First-principles data

| compound | space group | system | theory | remark | transverse orbital magnetoresistance Δρ/ρ at Bλ = 100 T nm (averaged over three axes) [%] | transverse orbital magnetoresistance Δρ/ρ at Bλ = 1000 T nm (averaged over three axes) [%] | longitudinal orbital MR (three-axis average, field × mean free path = 100 T nm) [%] | longitudinal orbital MR (three-axis average, field × mean free path = 1000 T nm) [%] |
|---|---|---|---|---|---|---|---|---|
| monoclinic Cd2La3As6 | C2/m, No. 12 | structure optimized with r2SCAN, axes chosen so that a > c > b | r2SCAN + Boltzmann transport with a constant mean free path | not checked against measurements | 4.6 | 130 | 4.3 | 85 |